SrPt2In3(110) (Cmcm), film 6.7 angstroms in thickness
functional: DFT-r2SCAN
mean nearest-neighbour distance: 2.761 Å
distance between the top and bottom atomic planes of the slab: 5.817 Å
shortest interatomic distance: 2.677 Å

V, slab cut parallel to the (0001) plane, thickness ≈ 11 Å, Nb substituted for the outermost V
functional: DFT-PBEsol
mean nearest-neighbour distance: 2.493 Å
thickness between the outermost atoms: 10.04 Å
separation between a replacement atom and the closest atom in the rest of the thin film: 2.502 Å

clinopyroxene NaFeGe2O6(001), film 10.5 angstroms in thickness
functional: DFT-r2SCAN
remark: not the ground state
mean nearest-neighbour distance: 1.791 Å
distance between the top and bottom atomic planes of the slab: 10.51 Å
shortest interatomic distance: 1.664 Å

ordered AlP0.2As0.2Sb0.6(11-20) (R3m), film 8.4 angstroms in thickness
functional: DFT-HSE06
mean nearest-neighbour distance: 2.496 Å
distance between the top and bottom atomic planes of the slab: 7.208 Å
shortest interatomic distance: 2.319 Å